DFT results

crystal, symmetry, theory, electron effective mass m* [m_e]
GaAl2P2Sb, "I-4m2, #119", mTASK, 0.31